Within r²SCAN, an O atom (bonded to 1 In and 2 Zn; 3.61 Å from the defect) at interstitial H (charge -1; as a hydroxyl; nearest metals In at 2.7 Å, In at 2.8 Å, Ga at 3.2 Å, In at 3.5 Å and Zn at 3.5 Å) in InGaZnO₄ (amorphous, quench rate = 270 K/ps) (remark: such values missed their lab check; a learned potential made the glass; it may ionize in a larger cell; metals trap two of the electrons, and in HSE06 such forms are almost never as stable as charge +1) is found to have a ¹⁷O NMR quadrupolar coupling parameter C_Q of 4.59 MHz and an asymmetry parameter of the nuclear quadrupole interaction of 0.65.